Simulation summary

We ran r²SCAN on an O atom (neighbours Zn at 1.95 Å (which has 4 O), In at 2.17 Å (3 O), In at 2.19 Å (5 O), In at 2.25 Å (5 O); 2.82 Å from the defect) at an O vacancy holding one H (charge 0; as H on metal; the missing O was bonded to 4 In; nearest metals In at 2.2 Å, In at 2.3 Å, In at 2.6 Å, In at 2.7 Å and Ga at 3.6 Å) in reduced-density amorphous InGaZnO4 (ρ = 5.53 g cm⁻³) (remark: not checked against measurements; a learned potential made the glass; this form is never the stable one in HSE06) and found that its one-third of the trace of the ¹⁷O hyperfine tensor is -91.0 MHz, its principal value of A(¹⁷O) with the smallest magnitude is -73.0 MHz, its intermediate-magnitude principal value of the ¹⁷O hyperfine tensor is -73.0 MHz and its largest-magnitude principal value of the ¹⁷O hyperfine tensor is -127 MHz.
We ran HSE06 on r2SCAN geometries on an O atom (neighbours Ga at 1.88 Å (which has 3 O), Ga at 1.96 Å (5 O), Ga at 2.13 Å (6 O), In at 2.30 Å (6 O); 3.51 Å from the defect) at an O vacancy holding one H (charge 0; as H on metal; the missing O was bonded to 1 In and 2 Ga; nearest metals Ga at 1.8 Å, Ga at 1.9 Å, In at 2.5 Å, In at 3.3 Å and Ga at 3.4 Å) in amorphous indium-gallium oxide (1:2 In:Ga) (remark: not checked against measurements; a learned potential made the glass; this form is never the stable one in HSE06) and found that its one-third of the trace of the ¹⁷O hyperfine tensor is -51.6 MHz, its principal value of A(¹⁷O) with the smallest magnitude is -41.9 MHz, its intermediate-magnitude principal value of the ¹⁷O hyperfine tensor is -42.3 MHz and its largest-magnitude principal value of the ¹⁷O hyperfine tensor is -70.7 MHz.
We ran HSE06 on r2SCAN geometries on an O atom (neighbours Ga at 1.84 Å (which has 4 O), Zn at 1.98 Å (4 O), Zn at 2.02 Å (3 O), Zn at 2.08 Å (5 O); 3.36 Å from the defect) at an O vacancy holding one H (charge 0; as H on metal; the missing O was bonded to 1 Ga and 3 Zn; nearest metals Zn at 1.8 Å, Ga at 1.9 Å, Zn at 1.9 Å, Zn at 2.0 Å and Zn at 3.7 Å) in amorphous gallium-zinc oxide (1:1 Ga:Zn) (remark: not checked against measurements; a learned potential made the glass; it may ionize in a larger cell; this form is never the stable one in HSE06) and found that its one-third of the trace of the ¹⁷O hyperfine tensor is -52.1 MHz, its principal value of A(¹⁷O) with the smallest magnitude is -44.8 MHz, its intermediate-magnitude principal value of the ¹⁷O hyperfine tensor is -44.9 MHz and its largest-magnitude principal value of the ¹⁷O hyperfine tensor is -66.7 MHz.